Calculated properties

crystal & space group & functional & remark & BSE absorption cross-section at the first S K-edge peak [Mb] \\
\hline
Sb2OSeS & C2/m & the Bethe-Salpeter equation for an X-ray absorption spectrum (on r2SCAN's bands) & - & 0.30 \\
tungsten disulfide & P63/mmc & the Bethe-Salpeter equation for an X-ray absorption spectrum (on r2SCAN's bands) & - & 0.40 \\
barium zinc oxysulfide & Cmcm & the Bethe-Salpeter equation for an X-ray absorption spectrum (on r2SCAN's bands) & - & 0.22 \\
antimony trisulfide & Fd-3m & the Bethe-Salpeter equation for an X-ray absorption spectrum (on r2SCAN's bands) & - & 0.29 \\
In3S6Y & P21/m & the Bethe-Salpeter equation for an X-ray absorption spectrum (on r2SCAN's bands) & at one of S's 6 sites & 0.26 \\
AgInS4Zn2 & I-42m & the Bethe-Salpeter equation for an X-ray absorption spectrum (on r2SCAN's bands) & - & 0.23 \\
AlCu2GaS4 & I-4 & the Bethe-Salpeter equation for an X-ray absorption spectrum (on r2SCAN's bands) & - & 0.21 \\
SSb2Sn2Te4 & P-3m1 & the Bethe-Salpeter equation for an X-ray absorption spectrum (on r2SCAN's bands) & - & 0.34 \\